Computed values

Q: What does PBEsol with spin-orbit coupling, self-consistent give for CmSI (Pmmn)?
A: The MAE per unit volume K from self-consistent PBEsol calculations is 1.52 MJ/m³ and the E_MCA per magnetic atom (self-consistent PBEsol+SOC) is 1.016 meV.